First-principles data

CsPu2Cl7 (Cmmm); r²SCAN+rVV10; magnetization M: 0.00 μB per atom
Ni₅Ti₄Sc (P4/mmm); r²SCAN; magnetization M: 0.00 μB per atom